Simulation summary

We ran PBEsol on wurtzite BeO in P63mc (+1% biaxial strain in the (0001) plane, other dimensions held) and found that its strain energy is 2.145 meV/atom and its ⟨σ∥⟩ (tension positive) is 5.379 GPa. We ran MACE-MPA-0 (machine-learned potential) on LiCaCu4 in Cmmm (+1.5% biaxial strain in the (100) plane) and found that its strain energy is 1.653 meV/atom and its ⟨σ∥⟩ (tension positive) is 1.093 GPa. We ran LDA on SnGeSi₂O₈ in C2, No. 5 (biaxially strained by +3% in the (001) plane) (remark: doubtful: it includes the strain energy of another functional's geometry) and found that its strain energy is 14.69 meV/atom. We ran PET-OMat-S (machine-learned potential) on NbTi₃O₈ in C2/m, No. 12 (biaxially strained by -1% in the (001) plane) and found that its strain energy is 2.089 meV/atom and its ⟨σ∥⟩ (tension positive) is -3.026 GPa. We ran PET-MAD-S 1.6+D3(BJ) (machine-learned potential) on monoclinic KO3Cl in P21/m (+0.75% shear strain between [100] and [010]) and found that its strain energy is 0.050 meV/atom and its stress in shear is 0.139 GPa. When WMoO6 in Pmma (-2% biaxial strain in the (100) plane) is calculated with PBE, the strain energy is 14.51 meV/atom and the ⟨σ∥⟩ (tension positive) is -8.143 GPa. We ran PBE on KCuH₃ in I4/mcm, No. 140 ((001)-plane biaxial strain: +3%, cell clamped out of plane) and found that its strain energy is 2.652 meV/atom and its ⟨σ∥⟩ (tension positive) is 1.323 GPa. When ZnHgI₄ in P4̄m2, No. 115 ([100] axis strained uniaxially by -2.4%) is calculated with r2SCAN+rVV10, the strain energy is 2.447 meV/atom and the tension-positive uniaxial stress is -0.880 GPa.